{"formula": "rhombohedral SrIrF6", "sg": "R-3", "xc": "PBEsol", "C13 [GPa]": 4.05, "C33 [GPa]": 21.17, "C44 [GPa]": 13.76, "maximum atom-resolved spin moment [Bohr magnetons]": 0.558, "ν_H": -0.114, "polycrystalline longitudinal elastic wave velocity v_l [km/s]": 1.736}
{"formula": "rhombohedral BaRh2Sn", "sg": "R-3m", "case": "-0.75% uniaxial strain along [0001]", "xc": "PBEsol", "remark": "without LO-TO splitting", "highest phonon wavenumber at q = 0 (without LO–TO splitting) [1/cm]": 216}